First-principles data

According to RPA, on RPBE's structures, the (001) surface of CuGe2As3 (Cc) (sites: 1) has a RPA adsorption energy of H of -0.59 eV.
At the RPA, on RPBE's structures level, NbSiP(001) (P4/nmm) (sites: 1) shows a RPA adsorption energy of H of -0.34 eV.
At the RPA, on RPBE's structures level, the (001) surface of NbRh3Ga2 (P4/nmm) shows a RPA adsorption energy of H of -0.28 eV.
According to RPA, on RPBE's structures, Zr$_2$SiSeS(001) (P4/nmm) (sites: 1) has a RPA adsorption energy of H of 0.39 eV, a CO adsorption energy (RPA) of -0.45 eV and a RPA adsorption energy of H relative to that of CO of 0.84 eV.
At the RPA, on RPBE's structures level, CuAu-type NiPt(101) (sites: 1) shows a RPA adsorption energy of H of -0.50 eV.
At the RPA, on RPBE's structures level, MgNi(010) (Cmcm) (sites: 2) shows a RPA adsorption energy of H of -0.46 eV, a CO adsorption energy (RPA) of -1.18 eV and a RPA adsorption energy of H relative to that of CO of 0.72 eV.
According to RPA, on RPBE's structures, Li$_2$PdGa(111) (F$\bar{4}$3m) (sites: 1) has a RPA adsorption energy of H of -0.06 eV.
According to RPA, on RPBE's structures, Ni$_5$CuP$_4$(001) (I$\bar{4}$m2) (sites: 1) has a RPA adsorption energy of H of -0.46 eV, a RPA adsorption energy of S of -0.42 eV and a RPA adsorption energy of H relative to that of S of -0.03 eV.
At the RPA, on RPBE's structures level, ScNiB$_3$(0001) (R$\bar{3}$m) (sites: 1) shows a RPA adsorption energy of H of -0.12 eV, an OH adsorption energy (RPA) of 0.23 eV and a RPA adsorption energy of H relative to that of OH of -0.34 eV.
According to RPA, on RPBE's structures, Li$_2$Pd$_2$Zn(001) (I4/mmm) (sites: 2) has a RPA adsorption energy of H of -0.37 eV, a CO adsorption energy (RPA) of -0.15 eV and a RPA adsorption energy of H relative to that of CO of -0.23 eV.
At the RPA, on RPBE's structures level, NiIrSb$_2$(010) (Pnnm) (sites: 1) shows a RPA adsorption energy of H of -0.44 eV.
According to RPA, on RPBE's structures, NiCuSb$_2$(10$\bar{1}$0) (P$\bar{3}$m1) (sites: 1) has a RPA adsorption energy of H of 0.07 eV, a CO adsorption energy (RPA) of -0.43 eV and a RPA adsorption energy of H relative to that of CO of 0.50 eV.